Simulation summary

HSE06 gives Cu4NiPd [P4/mmm, no. 123] a density of states within about 0.2 eV of the Fermi level of 0.311 states/eV per atom.

SOGGA predicts that a neutral missing germanium atom (v_Ge) (5-fold site) in Pd4Sr2Ge3Si [P-4m2, no. 115] (30-atom host supercell, chemical potentials taken from the elemental phases) (remark: doubtful: it includes the strain energy of another functional's geometry) has a formation energy of 2.14 eV.

PBEsol predicts that Al2GeS [I-42d] has a bulk modulus of 66 GPa.

LDA gives the (11-20) surface plane of ordered Zr0.5Ti0.5B2 [P6/mmm, no. 191] (film 4.6 angstroms in thickness) (remark: doubtful: it includes the strain energy of another functional's geometry) a surface energy of 4.09 J/m².

Stillinger-Weber (force field) gives Hg2Zn4S2TeSe3 [Cm] a bulk modulus of 71 GPa.

r²SCAN predicts that BaTeS3 [Pnma, no. 62] has a median energy of the optical transitions of 4.765 eV.

PBEsol gives a rhodium-on-zinc substitution (Rh_Zn) in wurtzite-derived ZnSiN2 (on 1 of 8 sublattice sites) a calculated gap between filled and empty levels of 0.423 eV.

r²SCAN gives a tin-on-aluminum substitution (Sn_Al) in AlPd3 [I4/mcm, no. 140] (on 1 of 8 sublattice sites) a lattice constant a of 5.397 Å, a lattice constant c of 8.108 Å, a mean distance from the doped site to its 8 nearest neighbours of 2.685 Å and a change in volume per atom of 1.425 %.